Calculated properties

r²SCAN run on P on the Ti site at the (101) twin boundary in C54 TiSi2, lowest-energy site, 1 solute per 0.80 nm², a < b < c setting finished: smallest P-Si spacing around the P solute = 2.22 angstrom, smallest P-Ti spacing around the P solute = 2.69 angstrom, q_Bader of the P solute = -1.37 e, Voronoi cell volume of the P solute = 15.0 Å³